DFT results

* beta-Ga2O3 (space group C2/m), C on O's site next to interstitial H, in its lowest form at each charge: DD-r2SCAN (remark: its two charges lie on unlike sites or axes; not checked against measurements) trap level E_t − E_v (3+/1+) 3.02 eV, pressure coefficient of the energy separation from the VBM up to the (+3/+1) level 1 meV/GPa, linear pressure coefficient of E_CBM − ε(+3/+1) 43 meV/GPa
* monoclinic hafnium oxide, sulfur on the oxygen site, 3-fold Hf-coordinated O site, mean distance 2.08 Å, total magnetic moment 0 μB for q = +6 and 1 μB for q = +5, metastable configuration for q = +6: hybrid DFT (HSE06) (remark: it has rearranged away from the named sites; the same atoms are lower as another defect; one charge is never the lowest (negative U); an unsure charge correction) trap level E_t − E_v (6+/5+) 1.03 eV, trap depth E_c − E_t (6+/5+) 4.69 eV
* gallium interstitial in methylated silica glass (SiCOH) with two methyls per three silicon atoms, cell average, taking the minimum-energy configuration from each cell: DD-PBE0 on r2SCAN geometries (remark: not checked against measurements; the glass is a bond-switching model) trap level E_t − E_v (2+/1+) 2.01 eV, trap level E_t − E_v (1+/0) 6.74 eV
* alpha-arsenic telluride, ruthenium on the arsenic site, 4i Wyckoff site, 6 Te neighbours, mean distance 2.87 Å: G0W0 from r2SCAN + r2SCAN+rVV10 relaxation energies (remark: spin-orbit coupling matters here, and is left out; less sure for a partly filled d or f shell; not converged with the cell's size; not checked against measurements) trap level E_t − E_v (0/1-) 0.32 eV
* gamma-InSe (space group R3m), interstitial Al: DD-RSH-CAM + a hydrogenic model with r2SCAN's band mass (remark: a lower state may be missing; the guest may have taken a host atom's site; this method missed its lab check) trap level E_t − E_v (1+/0) 1.43 eV, trap depth E_c − E_t (1+/0) 0.02 eV
* 2H-molybdenum diselenide, tin on the molybdenum site: hybrid DFT (HSE06) (remark: a charge may not be stable) trap level E_t − E_v (1+/0) 0.01 eV, trap depth E_c − E_t (1+/0) 1.40 eV
* quartz (silica) (space group P3221, #154), mercury on the silicon site, M_tot = 0 μ_B at q = 0, M_tot = 1 μ_B at q = -1, metastable state at q = 0: DD-r2SCAN trap level E_t − E_v (0/1-) 3.55 eV, trap depth E_c − E_t (0/1-) 7.03 eV
* ordered In0.125Al0.875N (space group Cm, #8), cobalt on the aluminum site, chemically ordered alloy, 4b site, 4 N neighbors, mean bond length 1.89 Å: hybrid DFT (HSE06) (remark: less sure for a partly filled d or f shell; the host's gap may be too narrow; this method missed its lab check) trap level E_t − E_v (1+/0) 0.43 eV, trap depth E_c − E_t (1+/0) 4.12 eV, trap level E_t − E_v (0/1-) 2.06 eV, trap depth E_c − E_t (0/1-) 2.49 eV
* diamond cubic Si (space group Fd-3m), vacancy of Si, in its lowest form at each charge: hybrid DFT (HSE06) (remark: the spin is unsure) trap level E_t − E_v (0/1-) 0.80 eV, pressure coefficient of the energy separation from the VBM up to the (0/-1) level 7 meV/GPa, linear pressure coefficient of E_CBM − ε(0/-1) -25 meV/GPa
* vacant S site in a free-standing single puckered layer of GeS: rev-vdW-DF2 (remark: such values missed their lab check) trap level E_t − E_v (0/1-) 1.61 eV, trap depth E_c − E_t (0/1-) 0.04 eV, ε(0/-1) − E_vac -3.54 eV
* rhombohedral yttrium oxyfluoride (space group R-3m, #166), boron on the oxygen site: hybrid DFT (HSE06) (remark: the host's gap may be too narrow) trap level E_t − E_v (2-/3-) 5.74 eV, trap depth E_c − E_t (2-/3-) 0.89 eV
* 2H-WS2 (space group P63/mmc), K on W's site: hybrid DFT (HSE06) (remark: not converged with the cell's size) trap level E_t − E_v (0/1-) 0.28 eV, trap depth E_c − E_t (0/1-) 1.31 eV
* α-silicon nitride, rhodium on the silicon site, Wyckoff position 6c, coordinated by 4 N at an average distance of 1.74 Å: DD-RSH-CAM (remark: less sure for a partly filled d or f shell; an unsure finite-size correction; the carriers may be the host's own; a charge may not be stable) trap level E_t − E_v (4-/5-) 6.64 eV, trap depth E_c − E_t (4-/5-) 0.61 eV
* tetragonal barium titanate, interstitial carbon: DD-RSH-CAM (remark: the perfect host is probably unstable at 0 K; a lower state may be missing; this method missed its lab check) trap level E_t − E_v (4+/2+) 3.52 eV, trap depth E_c − E_t (4+/2+) 0.84 eV, trap level E_t − E_v (2+/1-) 3.52 eV, trap depth E_c − E_t (2+/1-) 0.83 eV
* In adsorbed on free-standing monolayer 1T-SnS2: dielectric-dependent range-separated hybrid r2SCAN (remark: a shallow level, mostly set by the cell's size; depends on the cell's size; such values missed their lab check) trap level E_t − E_v (1+/0) 2.64 eV, trap depth E_c − E_t (1+/0) 0.95 eV, ε(+1/0) − E_vac -5.39 eV
* Cu adatom on free-standing monolayer 2H-WSe2: hybrid DFT (HSE06) (remark: such values missed their lab check) trap level E_t − E_v (1+/0) 1.19 eV, trap depth E_c − E_t (1+/0) 0.89 eV, ε(+1/0) − E_vac -4.29 eV, trap level E_t − E_v (0/1-) 2.12 eV, trap depth E_c − E_t (0/1-) -0.05 eV, ε(0/-1) − E_vac -3.35 eV
* aluminum nitride, strontium on the aluminum site: hybrid DFT (HSE06) (remark: a charge may not be stable; a lower state may be missing; the host's gap may be too narrow; not checked against measurements) trap level E_t − E_v (2+/1+) 0.13 eV, trap depth E_c − E_t (2+/1+) 5.47 eV
* HfSiO4 (space group I41/amd), vacancy of O next to a vacancy of Si, in its lowest form at each charge: DD-r2SCAN (remark: not checked against measurements) trap level E_t − E_v (2-/3-) 6.87 eV, pressure coefficient of the energy separation from the VBM up to the (-2/-3) level 14 meV/GPa, linear pressure coefficient of E_CBM − ε(-2/-3) 10 meV/GPa
* zinc-blende SiGe (space group F-43m), N on Si's site, an ordered alloy, net spin 0 μB at charge +1 and 1 μB at charge 0: hybrid DFT (HSE06) trap level E_t − E_v (1+/0) 0.53 eV, trap depth E_c − E_t (1+/0) 0.57 eV
* iodine atom replacing sulfur in a free-standing 1T-HfS2 monolayer: r2SCAN+rVV10 with spin–orbit coupling (remark: a shallow level, mostly set by the cell's size; depends on the cell's size; such values missed their lab check) trap level E_t − E_v (1+/0) 1.32 eV, trap depth E_c − E_t (1+/0) 0.24 eV, ε(+1/0) − E_vac -5.32 eV
* germanium, interstitial titanium, lowest-energy structure taken separately for each charge: DFT (r2SCAN) (remark: one charge would lose its carrier to a band) trap level E_t − E_v (2+/1+) -0.04 eV, pressure coefficient of the energy separation from the VBM up to the (+2/+1) level -17 meV/GPa, linear pressure coefficient of E_CBM − ε(+2/+1) 63 meV/GPa
* zinc selenide, lithium on the zinc site: r2SCAN with HSE06 band edges + a hydrogenic model with r2SCAN's band mass (remark: the host's gap may be too narrow; this method missed its lab check) trap level E_t − E_v (0/1-) 0.11 eV, trap depth E_c − E_t (0/1-) 2.31 eV; vs experiment: ZnSe (F-43m): defect level above the valence band 114 meV (for Li, acceptor), defect level above the valence band 114 meV (for Li, acceptor, cation site)
* AlSb (space group F-43m), interstitial B: DD-RSH-CAM (remark: a lower state may be missing; the guest may have taken a host atom's site; spin-orbit coupling matters here, and is left out; this method missed its lab check) trap level E_t − E_v (1+/1-) 1.00 eV, trap depth E_c − E_t (1+/1-) 0.80 eV
* adatom of Sn on free-standing puckered monolayer SnSe: hybrid DFT (HSE06) (remark: an unsure charge correction; a charge is only barely stable; such values missed their lab check) trap level E_t − E_v (1-/2-) 1.57 eV, trap depth E_c − E_t (1-/2-) 0.03 eV, ε(-1/-2) − E_vac -3.20 eV
* boron carbide (space group Cm, #8), interstitial silicon: DD-RSH-CAM (remark: a lower state may be missing; this method missed its lab check) trap level E_t − E_v (4+/2+) 0.81 eV, trap depth E_c − E_t (4+/2+) 3.21 eV
* 4H-silicon carbide, phosphorus–vacancy defect pair (P_C–V_Si), Si at the h site, C at the k site, total moment 0 μB for q = -1 and 1 μB for q = -2, metastable geometry for q = -2: HISS (remark: the same atoms are lower as another defect; this method missed its lab check) trap level E_t − E_v (1-/2-) 2.69 eV, trap depth E_c − E_t (1-/2-) 0.99 eV
* cubic indium oxide, rhenium on the indium site, lowest-energy structure taken separately for each charge: DFT (r2SCAN) (remark: its two charges lie on unlike sites or axes; not checked against measurements) trap level E_t − E_v (2+/1+) 1.44 eV, pressure coefficient of the energy separation from the VBM up to the (+2/+1) level -7 meV/GPa, linear pressure coefficient of E_CBM − ε(+2/+1) 41 meV/GPa
* alpha-alumina, gallium on the aluminum site, lowest-energy structure taken separately for each charge: HSEsol (remark: not checked against measurements) trap level E_t − E_v (1+/0) 0.11 eV, pressure coefficient of the energy separation from the VBM up to the (+1/0) level -10 meV/GPa, linear pressure coefficient of E_CBM − ε(+1/0) 59 meV/GPa
* F adsorbed on free-standing single-layer h-BN: hybrid DFT (HSE06) (remark: depends on the cell's size; such values missed their lab check) trap level E_t − E_v (1+/0) -0.54 eV, ε(+1/0) − E_vac -7.11 eV
* gallium nitride, arsenic–vacancy defect pair (As_N–V_Ga), total spin moment of 1 μB in the 0 charge state and 0 μB in the -1 charge state: HISS (remark: the same atoms are lower as another defect; it has rearranged away from the named sites; one charge is never the lowest (negative U); this method missed its lab check) trap level E_t − E_v (0/1-) 3.16 eV, trap depth E_c − E_t (0/1-) 0.90 eV
* molybdenum atom replacing platinum in a free-standing 1T-PtSe2 monolayer: r2SCAN+rVV10 with spin–orbit coupling (remark: such values missed their lab check) trap level E_t − E_v (1+/0) 0.15 eV, trap depth E_c − E_t (1+/0) 1.25 eV, ε(+1/0) − E_vac -5.60 eV, trap level E_t − E_v (0/1-) 0.96 eV, trap depth E_c − E_t (0/1-) 0.44 eV, ε(0/-1) − E_vac -4.79 eV
* cubic yttrium oxide (space group Ia-3, #206), beryllium on the yttrium site, at the 8a Wyckoff position with 6 O nearest neighbours, average distance 2.28 Å: r2SCAN with HSE06 band edges (remark: the host's gap may be too narrow; the carriers probably lie mostly on the host's atoms; this method missed its lab check) trap level E_t − E_v (3+/2+) 0.73 eV, trap depth E_c − E_t (3+/2+) 4.93 eV